- WSSe on HfSe2: r²SCAN+rVV10 with HSE06 band edges (remark: this method failed a lab check: barrier for holes) valence band offset (HfSe2 relative to WSSe) -0.625 eV